Calculated properties

When a crystalline MoC/a-Al2O3 gate stack is calculated with r²SCAN (remark: a learned potential made the glass), the separated-electrode WF is 4.220 eV and the work of separation W_sep without relaxation is 0.833 J/m2.